Compound; Space group; Case; Functional; Mean atomic volume [Å³/atom]
Hf2Nb2CN2; Imm2; -; DFT-LDA; 12.5
MgGaAlSeS2Te; P1; -; PET-OMAD-S+D3(BJ) (machine-learned potential); 23.7
Rh4NiAu; P4/mmm; -; r²SCAN; 13.9
InAl2As2P; Cm; -; PET-OMAD-S (machine-learned potential); 23.7
Ba3SrO3; R3m; -; MACE-MPA-0+D3(BJ) (machine-learned potential); 30.3
MnCo; Pmma; -; HSE; 9.8
SrAl4S7; C2/c; -1% axial strain in the [010] direction; PET-MAD-S 1.6 (machine-learned potential); 24.2
CuBiTe; Pmn21; -; r²SCAN; 25.5
Al6P2AsSb3; P3m1; -; HSE; 25.1
KNaF2; R-3m; -; GGA-PBEsol; 22.9
Fr2KYI6; Fm-3m; -; r2SCAN+SOC; 51.2
W2Ta; Cmcm; -; EAM (force field); 16.5